Simulation summary

α-cristobalite SiO$_2$(101) at a single-silanol coverage of 4.9 groups/nm², etch step (*O)3Zr(OH) + HCl(g) → (*O)3ZrCl + H2O(g) (HCl replacing OH; Zr in place of the reacting Si atom), simulation cell of 1.63 nm²
functional: r2SCAN+rVV10
length of the newly formed Zr–Cl bond in the product: 2.38 angstrom